Within a mean-field microkinetic model on RPBE//rev-vdW-DF2 (worse than guessing on published processes), thermal ALD of NiSi2 on Si-terminated NiSi2(111) from Ni(EtCp)2, then Si3H8 (doses: 10 Pa for 2 s then 100 Pa for 10 s, with 5 s purges) (remark: this model missed its lab check; growth from the precursor alone may be false; the model has no sink for the precursor's carbon, so any that stays limits growth; saturation is unsure, as dense layers rebuild the surface; no growth of NiSi2; that may be false, as this functional puts deposition too far uphill) is found to have a net Ni gain per ALD cycle at a substrate temperature of 400 °C of 0.00 atoms/nm² and a net Si gain per ALD cycle at a substrate temperature of 400 °C of 0.00 atoms/nm².
Within a mean-field microkinetic model on optB88-vdW//rev-vdW-DF2 (worse than guessing on published processes), NiSi thermal ALD (Ni(CO)4 pulse, then SiH4 pulse) on the Ni/Si-terminated (010) face of NiSi, axes b < a < c (doses: 10 Pa for 2 s then 100 Pa for 10 s, with 5 s purges) (remark: this model missed its lab check; growth from the precursor alone may be false; the model has no sink for the precursor's carbon, so any that stays limits growth; saturation is unsure, as dense layers rebuild the surface; unlimited, CVD-like growth from an endless supply of gas, off the film's composition, with solid C favoured; not yet steady) is found to have a net Ni gain per ALD cycle at a substrate temperature of 200 °C of 120 atoms/nm² and a net Si gain per ALD cycle at a substrate temperature of 200 °C of 230 atoms/nm².
Within a mean-field microkinetic model on optB88-vdW//rev-vdW-DF2 (worse than guessing on published processes), Ni(tmeda)Cl2/HCOOH thermal ALD of Ni on Ni(111) (doses: 10 Pa for 2 s then 100 Pa for 10 s, with 5 s purges, tmeda: tetramethylethylenediamine) (remark: this model missed its lab check; the model has no sink for the precursor's carbon, so any that stays limits growth; no growth of Ni; that may be false, as this functional puts deposition too far uphill) is found to have a net Ni gain per ALD cycle at a substrate temperature of 100 °C of 0.00 atoms/nm² and a net Ni gain per ALD cycle at a substrate temperature of 200 °C of 0.075 atoms/nm².